Computed values

transition-state theory on rev-vdW-DF2//r2SCAN+rVV10 gives tris(acetylacetonato)ruthenium adsorbed on a full inhibitor layer of acetic acid (bound by AcOH + OH* → C2H3O2* + H2O; 3.4 per nm²), less one molecule per cell, on a-SiO2 (4.1 OH/nm²) (1.45 nm² supercell, gas pressure 10 Pa) (remark: not checked against measurements; crowded by its periodic images; one patch of a glass that a learned potential made; the slab has a lower form; with estimated vibrations) a log10 of the equilibrium fractional coverage by the intact molecule at 250 °C, ignoring reactions of -6.4.